Relaxed structures from a DFT study of Ba on Zr's site in HfZrO4 (P-1)

They can include metastable forms and reference structures, such as a clean host or a free molecule. Learned potentials proposed many of the starting structures, and made any amorphous part.

A periodic cell (BaHf12O48Zr11, charge +2), relaxed in DD-RSH-CAM with forces of up to 0.16 eV/Å left:
72
Lattice="-6.0065 5.1987 -5.2178 -6.0416 -5.2094 -5.2139 -3.3502 0.0228 10.493" pbc="T T T"
Ba -9.624 -0.264 -6.544
Hf -7.36 2.867 -6.343
O -9.093 2.005 -6.015
Hf -7.283 -2.737 -5.944
O -11.564 1.257 -5.196
O -11.114 -1.472 -5.114
O -6.276 1.275 -5.134
O -6.171 -3.961 -4.797
O -8.239 -1.628 -4.505
O -8.105 3.553 -4.401
Hf -9.801 2.468 -4.202
Zr -12.118 -0.32 -3.679
Zr -6.914 -0.214 -3.706
Zr -6.921 4.844 -3.597
O -8.649 0.91 -3.492
O -5.433 -1.516 -2.717
O -10.513 -1.349 -2.672
O -5.459 3.671 -2.72
O -10.992 1.386 -2.638
O -5.844 1.205 -2.465
O -7.758 -0.869 -1.899
O -12.794 -0.901 -1.787
O -2.509 -0.786 -1.819
O -7.71 4.261 -1.779
Zr -9.422 0.266 -1.622
Zr -4.259 0.201 -1.499
O -5.716 -4.037 -1.416
Zr -14.434 0.187 -1.444
Hf -6.612 -2.237 -1.002
Hf -6.512 2.751 -1.045
O -8.203 1.662 -0.766
O -3.103 1.749 -0.76
O -8.271 -3.432 -0.725
O -10.094 -1.189 -0.147
O -4.995 -1.246 -0.088
O -10.546 1.365 -0.018
O -5.375 1.225 0.157
O -7.332 -1.631 0.847
O -7.357 3.517 0.794
O -12.4 -1.663 0.851
Hf -8.927 -2.878 1.13
Hf -8.989 2.435 1.083
Hf -3.876 2.367 1.176
Zr -11.195 -0.059 1.271
Zr -6.092 -0.158 1.568
O -12.862 0.926 1.678
O -7.785 -4.354 1.839
O -7.769 0.983 1.891
O -2.515 0.959 1.893
O -9.512 -1.163 2.402
O -4.487 -1.281 2.481
O -9.592 3.907 2.519
O -10.137 1.379 2.706
O -4.916 1.353 2.785
O -9.989 -3.812 2.893
O -10.771 -1.229 3.051
O -6.824 -0.827 3.425
Zr -3.332 0.229 3.732
Zr -8.491 0.322 3.753
Hf -5.58 -2.309 4.04
Hf -5.557 2.818 4.195
O -7.337 -3.384 4.374
O -7.283 1.746 4.485
O -4.032 -1.22 5.088
O -9.142 3.963 5.149
O -9.148 -1.276 5.167
O -4.495 1.332 5.435
O -6.259 -1.615 5.983
Hf -7.861 -2.683 6.303
Hf -8.046 2.387 6.349
Zr -5.129 -0.142 6.8
O -6.874 0.907 7.106

A periodic cell (BaHf12O48Zr11, charge +1, net moment 1 μB), relaxed in DD-RSH-CAM with forces of up to 0.31 eV/Å left:
72
Lattice="-6.0065 5.1987 -5.2178 -6.0416 -5.2094 -5.2139 -3.3502 0.0228 10.493" pbc="T T T"
O -9.159 2.121 -7.491
Ba -9.919 -0.09 -6.485
Hf -7.362 -2.634 -6.073
O -6.242 -4.011 -5.054
O -11.165 -1.52 -5.066
O -6.305 1.247 -5.115
O -11.344 1.349 -4.924
O -8.196 3.318 -4.583
O -8.249 -1.674 -4.442
Hf -4.697 -2.766 -4.001
Hf -9.934 2.475 -3.929
Zr -6.95 -0.238 -3.668
Zr -12.084 -0.247 -3.633
O -8.7 0.87 -3.461
O -5.362 -1.298 -2.66
O -5.49 3.723 -2.736
O -5.907 -3.84 -2.57
O -10.525 -1.348 -2.638
O -5.86 1.275 -2.466
O -10.941 1.361 -2.357
O -7.702 -0.975 -1.85
O -7.789 4.166 -1.9
O -12.857 -0.962 -1.8
O -2.46 -0.702 -1.74
Zr -9.357 0.19 -1.522
Zr -4.281 0.206 -1.468
Zr -14.46 0.247 -1.427
Hf -6.42 -2.459 -1.084
Hf -6.538 2.769 -1.054
O -3.163 1.819 -0.766
O -8.125 -3.609 -0.711
O -8.157 1.627 -0.712
O -10.045 -1.297 -0.126
O -4.877 -1.336 -0.087
O -5.389 1.169 0.167
O -10.441 1.285 0.15
O -7.262 -1.674 0.746
O -7.414 3.663 0.736
O -12.419 -1.575 0.875
Hf -8.872 -2.881 1.097
Hf -8.928 2.431 1.131
Hf -3.886 2.352 1.187
Zr -10.986 -0.225 1.415
Zr -0.932 -0.284 1.56
Zr -6.131 -0.22 1.561
O -2.645 0.826 1.823
O -7.67 1.015 1.94
O -7.684 -4.232 1.972
O -12.53 1.158 1.961
O -9.303 -1.159 2.309
O -9.606 3.941 2.529
O -4.553 -1.311 2.575
O -9.993 -3.757 2.813
O -4.925 1.346 2.818
O -9.969 1.415 2.767
O -11.062 -0.956 3.332
O -6.86 -0.932 3.435
Zr -3.361 0.198 3.747
Zr -8.508 0.246 3.799
Hf -10.645 2.928 4.073
Hf -5.648 -2.354 4.242
Hf -5.599 2.812 4.199
O -7.273 1.687 4.559
O -7.254 -3.566 4.663
O -4.079 -1.256 5.141
O -9.156 3.938 5.139
O -9.151 -1.335 5.254
O -4.456 1.303 5.411
O -6.397 -1.567 6.051
Hf -8.084 2.379 6.38
Zr -5.189 -0.137 6.801
O -6.855 0.987 7.16

A periodic cell (BaHf12O48Zr11), relaxed in DD-RSH-CAM with forces of up to 0.30 eV/Å left:
72
Lattice="-6.0065 5.1987 -5.2178 -6.0416 -5.2094 -5.2139 -3.3502 0.0228 10.493" pbc="T T T"
Ba -9.811 -0.136 -6.549
Hf -7.374 2.89 -6.259
Hf -7.366 -2.738 -6.007
O -9.105 2.037 -5.981
O -11.139 -1.482 -5.089
O -6.275 1.232 -5.081
O -6.235 -4.054 -5.05
O -11.456 1.303 -4.951
O -8.265 -1.651 -4.497
O -8.08 3.518 -4.328
Hf -9.826 2.424 -4.109
Zr -6.913 -0.272 -3.653
Zr -12.069 -0.226 -3.661
Zr -6.873 4.936 -3.557
O -8.638 0.858 -3.419
O -5.301 -1.36 -2.67
O -5.468 3.668 -2.691
O -10.506 -1.364 -2.649
O -5.886 -3.823 -2.542
O -5.864 1.231 -2.437
O -10.926 1.339 -2.427
O -7.68 -0.993 -1.85
O -12.787 -0.875 -1.734
O -2.476 -0.728 -1.746
O -7.704 4.283 -1.739
Zr -14.474 0.192 -1.458
Zr -9.345 0.195 -1.547
Zr -4.307 0.164 -1.477
Hf -6.432 -2.5 -1.06
Hf -6.527 2.762 -1.014
O -3.183 1.8 -0.793
O -8.201 -3.546 -0.728
O -8.178 1.638 -0.712
O -10.07 -1.264 -0.127
O -4.982 -1.286 -0.063
O -10.486 1.325 0.079
O -5.409 1.188 0.181
O -7.332 -1.689 0.829
O -7.358 3.534 0.847
O -12.37 -1.73 0.885
Hf -8.927 -2.9 1.085
Hf -8.972 2.43 1.152
Hf -3.911 2.353 1.182
Zr -11.18 -0.103 1.299
Zr -6.131 -0.238 1.564
O -12.809 0.866 1.642
O -7.781 -4.342 1.872
O -7.785 0.933 1.921
O -2.62 0.892 1.851
O -9.541 -1.169 2.439
O -4.536 -1.323 2.526
O -9.608 3.917 2.551
O -10.031 -3.776 2.807
O -4.963 1.339 2.793
O -10.107 1.398 2.78
O -10.806 -1.147 3.122
O -6.848 -0.869 3.469
Zr -3.377 0.194 3.727
Zr -8.515 0.292 3.801
Hf -5.628 -2.367 4.153
Hf -5.591 2.806 4.19
O -7.359 -3.426 4.439
O -7.309 1.732 4.496
O -4.07 -1.254 5.13
O -9.185 -1.343 5.227
O -9.1 3.931 5.189
O -4.494 1.277 5.389
O -6.323 -1.712 6.103
Hf -8.023 -2.817 6.417
Hf -8.073 2.376 6.385
Zr -5.186 -0.186 6.807
O -6.894 0.884 7.106

A periodic cell (BaHf12O48Zr11, charge -2), relaxed in DD-RSH-CAM with forces of up to 0.13 eV/Å left:
72
Lattice="-6.0065 5.1987 -5.2178 -6.0416 -5.2094 -5.2139 -3.3502 0.0228 10.493" pbc="T T T"
Ba -10.155 0.04 -6.627
Hf -7.32 -2.459 -6.272
Hf -7.339 2.864 -6.28
O -9.059 2.034 -5.963
O -6.242 -3.977 -5.134
O -11.136 -1.495 -5.058
O -6.263 1.245 -5.101
O -11.491 1.373 -4.897
O -8.155 -1.715 -4.43
O -8.055 3.526 -4.347
Hf -9.863 -2.828 -4.075
Hf -9.795 2.43 -4.109
Zr -6.911 -0.251 -3.675
Zr -12.082 -0.223 -3.633
O -8.635 0.867 -3.407
O -5.529 3.654 -2.786
O -5.297 -1.336 -2.702
O -5.953 -3.753 -2.613
O -10.474 -1.342 -2.637
O -5.831 1.248 -2.449
O -10.916 1.338 -2.403
O -7.658 -0.917 -1.82
O -2.465 -0.767 -1.784
O -12.795 -0.873 -1.745
O -7.645 4.351 -1.739
Zr -14.501 0.238 -1.473
Zr -9.368 0.204 -1.504
Zr -4.243 0.211 -1.495
Hf -6.43 -2.415 -1.077
Hf -6.519 2.775 -1.042
O -8.19 -3.469 -0.779
O -8.178 1.689 -0.754
O -3.095 1.805 -0.807
O -10.054 -1.265 -0.087
O -4.899 -1.253 -0.093
O -5.36 1.209 0.149
O -10.452 1.291 0.135
O -7.215 -1.681 0.78
O -7.353 3.555 0.826
O -12.359 -1.757 0.865
Hf -8.899 -2.797 1.116
Hf -8.951 2.41 1.142
Zr -11.125 -0.209 1.503
Zr -6.046 -0.222 1.545
Zr -0.88 -0.204 1.558
O -12.777 0.898 1.59
O -2.641 0.852 1.826
O -7.777 -4.317 1.863
O -7.715 0.93 1.853
O -9.308 -1.327 2.454
O -4.469 -1.331 2.524
O -9.591 3.908 2.525
O -10.068 -3.827 2.762
O -10.021 1.401 2.768
O -4.92 1.366 2.773
O -11.43 -0.876 3.367
O -6.733 -0.831 3.459
Zr -8.506 0.199 3.711
Zr -3.336 0.235 3.735
Hf -5.587 -2.368 4.171
Hf -5.583 2.809 4.191
O -7.346 -3.39 4.387
O -7.299 1.723 4.454
O -4.034 -1.245 5.127
O -9.095 3.961 5.141
O -9.142 -1.274 5.188
O -4.462 1.293 5.376
O -6.316 -1.692 6.069
Hf -8.059 2.363 6.34
Hf -8.032 -2.821 6.359
Zr -5.148 -0.18 6.784
O -6.866 0.896 7.083

A periodic cell (BaHf12O48Zr11, charge -1, net moment 1 μB), relaxed in DD-RSH-CAM with forces of up to 0.13 eV/Å left:
72
Lattice="-6.0065 5.1987 -5.2178 -6.0416 -5.2094 -5.2139 -3.3502 0.0228 10.493" pbc="T T T"
Ba -9.947 -0.047 -6.597
Hf -7.346 2.896 -6.279
Hf -7.351 -2.598 -6.125
O -9.081 2.069 -5.996
O -6.238 -3.999 -5.1
O -11.135 -1.484 -5.084
O -6.27 1.247 -5.1
O -11.46 1.339 -4.938
O -8.206 -1.694 -4.443
O -8.049 3.517 -4.336
Hf -9.8 2.439 -4.12
Zr -6.904 -0.258 -3.67
Zr -12.07 -0.217 -3.659
O -8.637 0.858 -3.433
O -10.494 -1.348 -2.661
O -5.292 -1.349 -2.688
O -5.486 3.668 -2.741
O -5.891 -3.799 -2.577
O -5.844 1.245 -2.455
O -10.916 1.349 -2.425
O -7.657 -0.946 -1.839
O -2.452 -0.711 -1.755
O -12.79 -0.865 -1.745
O -7.667 4.324 -1.748
Zr -14.481 0.23 -1.477
Zr -9.35 0.206 -1.539
Zr -4.275 0.192 -1.493
Hf -6.413 -2.457 -1.076
Hf -6.516 2.773 -1.038
O -8.187 -3.507 -0.77
O -3.15 1.832 -0.815
O -8.173 1.674 -0.747
O -10.064 -1.27 -0.143
O -4.931 -1.263 -0.085
O -10.454 1.303 0.099
O -5.379 1.201 0.158
O -7.263 -1.69 0.789
O -7.351 3.56 0.826
O -12.349 -1.751 0.871
Hf -8.91 -2.855 1.07
Hf -8.954 2.433 1.138
Hf -3.87 2.371 1.161
Zr -11.123 -0.164 1.379
Zr -6.093 -0.225 1.551
Zr -0.86 -0.226 1.604
O -12.772 0.873 1.6
O -2.628 0.87 1.823
O -7.772 -4.317 1.857
O -7.728 0.958 1.883
O -9.312 -1.17 2.321
O -4.498 -1.32 2.518
O -9.593 3.947 2.528
O -10.039 -3.757 2.768
O -4.937 1.358 2.774
O -10.038 1.452 2.76
O -11.088 -0.934 3.298
O -6.789 -0.841 3.464
Zr -3.354 0.211 3.715
Zr -8.533 0.259 3.753
Hf -5.603 -2.361 4.154
Hf -5.594 2.809 4.174
O -7.345 -3.4 4.409
O -7.31 1.733 4.469
O -4.046 -1.249 5.118
O -9.144 -1.303 5.206
O -9.086 3.961 5.16
O -4.472 1.282 5.367
O -6.301 -1.707 6.092
Hf -8.009 -2.823 6.387
Hf -8.061 2.375 6.355
Zr -5.165 -0.173 6.786
O -6.883 0.889 7.083
